Mo6Se7 (#1); DFT (r2SCAN); formation energy: -0.44 eV per atom
Pt2Ho3 (#127); DFT (r2SCAN); formation energy: -1.19 eV per atom